Calculated properties

clean amorphous InGaZnO4, In atom (bonded to O of the surface) of adsorbed InCp (with a ligand detached from its metal), coverage = 0.86/nm2; r²SCAN+rVV10 (remark: one small patch, and a learned potential made the glass; partly dissociated, with a bond stretched by over 18%); bond length In-O (to the surface): 2.21 Å; height above the adsorbate-free surface's top heavy atom: 0.5 Å